r2SCAN + T-matrix and Boltzmann transport predicts that H on O's site in ZnInGaO4 in R3m (ordered model, (1 Ga + 3 Zn)-coordinated O site, charge +1, no free-carrier scattering, 1e20 defects/cm³) (remark: this method missed its lab check on dopants that give free carriers; the defect's scattering is probably a little low; the real, disordered material conducts heat much less well) has a mean defect-induced phonon scattering rate at 0.5 THz of 0.0076 ns⁻¹ and a mean defect-induced phonon scattering rate at 1 THz of 0.17 ns⁻¹.